{"compound": "LaBiO3", "space_group": "R3c", "method": "HSE06", "volume [Å3/atom]": 17.8}
{"compound": "InAl2N3", "space_group": "Cmc21", "method": "r²SCAN", "absolute Raman efficiency of the dominant line at wavenumbers greater than 50 cm⁻¹ [10⁻⁹ per cm and steradian]": 136.9, "total Raman scattering efficiency above 50 cm⁻¹ (excluding LO modes) [10⁻⁹ per cm and steradian]": 560.2, "strongest-peak-to-total Raman area ratio A_peak/A_total [%]": 24, "highest zone-centre vibrational wavenumber excluding the longitudinal-optical (LO) shift [cm⁻¹]": 724}